{"compound": "formation of the Sn(SiH3)⁺/SiH3⁻ ion pair in electron collisions with free Sn(SiH3)2 molecules", "method": "PBE0-D3(BJ)//ωB97X-D3(BJ)", "remark": "not checked against measurements", "thermochemical threshold at 0 K [eV]": 8.05}
{"compound": "Ti3AlC(001)/m-HfO2(001)/Ti3AlC(001) stack", "system": "added O atom (bonded to 2 Hf at 2.04 to 2.09 Å and 1 Ti at 2.41 Å; 2.1 Å into the monoclinic HfO2(001) from the electrode's outer plane) at interstitial O (2.1 Å into the monoclinic HfO2(001) from the electrode's outer plane) in a stack", "method": "r2SCAN", "remark": "one small model of the interface; includes a wider rearrangement of the stack; the stack's own moments are left out", "Bader charge on O in the ground state [e]": -1.36, "electron gain on the core-hole atom in bands within about 1 eV of the Fermi level": 0.00}
{"compound": "ionizing electron–MnH(CO) collision in the gas phase that yields the MnH cation, a neutral CO fragment and 2 free electrons", "method": "CCSD(T)//ωB97X-D3(BJ)", "remark": "not checked against measurements; spin-contaminated", "thermochemical threshold at 0 K [eV]": 7.53}
{"compound": "α-cristobalite SiO2(101) with 4.9 single silanols per nm²", "system": "reaction O-H* + Hf(NEtMe)4 → O-Hf(NEtMe)3* + HNEtMe (first ligand exchange), 1.63 nm² cell", "method": "r²SCAN+rVV10", "remark": "this method missed its lab check on barriers; a barrierless path may exist; a lower path may exist", "energy barrier measured from the adsorbed state [eV]": 0.01, "transition-state energy relative to the separated reactants [eV]": -1.24}
{"compound": "gaseous AsH(SiH3)", "system": "name: hydrido(silyl)arsenic", "method": "ωB97M-V without VV10//ωB97X-D3(BJ)", "electric dipole moment [D]": 0.22}
{"compound": "amorphous form of InGaZnO4", "system": "O atom (bonded to 1 Ga and 3 Zn; 2.84 Å from the defect) at an O vacancy holding one H (charge +1; as H on metal; the missing O was bonded to 3 In and 1 Ga; nearest metals In at 2.1 Å, In at 2.2 Å, Ga at 2.3 Å, In at 2.3 Å and Ga at 3.3 Å)", "method": "LAK on r²SCAN geometries", "remark": "such values missed their lab check; a learned potential made the glass", "electric quadrupole coupling constant C_Q of the O-17 nucleus [MHz]": -4.01}
{"compound": "InAs (F-43m) with Ge on 3.7% of the In sites (6.6×10²⁰ cm⁻³)", "system": "periodic array of neutral dopants, at the undoped r2SCAN+rVV10 lattice, no spin-orbit coupling", "method": "HSE06 on r²SCAN geometries", "remark": "not checked against measurements", "rigid-band Fermi level above the CBM of the pristine host at the same electron density [eV]": 1.391, "Fermi-level DOS of the undoped crystal in the rigid-band approximation (RBA) at the same electron density n [per eV per cm³]": 3.3e+21}
{"compound": "(10-10) face of beta-Si3N4, initially unpassivated, after 6.0 N per square nanometer are each substituted with 3 F", "system": "reaction N(surface) + 3 HF(g) → 3 F(surface) + NH3(g), 1.32 nm² cell", "method": "rev-vdW-DF2//r²SCAN+rVV10", "remark": "not checked against measurements; a rebuilt layer, which a real surface needn't reach", "integral reaction energy at this coverage, averaged from zero coverage [eV]": -4.72, "average reaction energy from 4.5 per nm² to this coverage [eV]": -2.66}
{"compound": "dissociation of adsorbed Mo(CH2CHCH2) into Mo* and CH2CHCH2* on Mo(111)", "method": "optB88-vdW//rev-vdW-DF2", "remark": "this method puts whole depositions too far uphill", "ΔE_rxn (species adsorbed separately) [eV]": 0.25}
{"compound": "the fcc Cu(111) / 7.5 Si atoms per nm² / fcc Cu(111) junction", "system": "listed from the bottom up, close-packed rows parallel, the two leads twinned", "method": "PBEsol + Landauer transport", "remark": "the same calculation in r2SCAN missed its lab check on sharp joins of pure metals; an idealized interface; a lower structure may exist", "RA product [fΩ m²]": 0.276, "average reflection probability R [%]": 23.5, "Landauer G/A [×10¹⁵ S/m²]": 0.8524}
{"compound": "iridium–gold neutral-atom pair in isolation", "system": "lowest electronic state found, relative to the separate atoms", "method": "scalar-relativistic Hartree-Fock", "remark": "not checked against measurements", "E_int at R = 0.45 Å [eV]": 7974.1, "E_int at R = 0.5 Å [eV]": 5536.4, "E_int at R = 0.6 Å [eV]": 2847.9, "E_int at R = 0.7 Å [eV]": 1582.9, "E_int at R = 0.8 Å [eV]": 917.2, "E_int at R = 0.9 Å [eV]": 547.3}
{"compound": "V_O with 2 N substituting for 2 adjacent O, near the amorphous HfO2/amorphous In2O3 interface", "system": "2.0 Å into the amorphous HfO2 from interface 1", "method": "r2SCAN", "remark": "one site in one model; one charge is only metastable; the same calculation in HSE06 missed its lab check", "(+2/+1) charge transition level above the VBM of amorphous In2O3 [eV]": 1.38, "(+2/0) charge transition level above the VBM of amorphous In2O3 [eV]": 1.40, "(+1/0) charge transition level above the VBM of amorphous In2O3 [eV]": 1.43}